Calculated properties

hafnium tantalum niobium carbide HfTa3NbC5 (space group Imm2, No. 44), -0.75% equibiaxial strain in (001) by PBE => density of states within about 0.2 eV of the Fermi energy 0.289 states/eV per atom, strain energy 2.716 meV per atom, ⟨σ∥⟩ (tension positive) -5.027 GPa